First-principles data

Sr2CN2F2 (space group P-3m1); r²SCAN (remark: doubtful); m_h* (harmonic average over directions): 6.355 m_0
Pt2Ru4MoTa (space group #139); PBEsol; formation enthalpy: -0.3 eV/atom